First-principles data

At the r2SCAN level, Ag [Fm-3m, #225] (fully relaxed (110)[001] shear deformation) (remark: past the first instability in r2SCAN) shows a shortest Ag–Ag bond length at peak stress among bonds present in the unstrained crystal of 2.76 Å and a largest separation of initially neighboring silver atoms at the highest stress reached of 3.25 Å.